First-principles data

Crystal; Space group; Functional; Result
In6GaBi2; C2/m; r²SCAN+rVV10; "n(In 5s) per atom summed over filled states 1.3; In 5s-band center vs. EF (occupied states) -4.72 eV; n(In 5p) per atom summed over filled states 1.7; In 5p-band center vs. EF (occupied states) -3.65 eV; n(Ga 4s) per atom summed over filled states 1.5; Ga 4s-band center vs. EF (occupied states) -5.03 eV"
YAg6Ge2; P4/mmm; r²SCAN; "n(Ge 4p) per atom summed over filled states 3.2; Ge 4p-band center vs. EF (occupied states) -3.39 eV"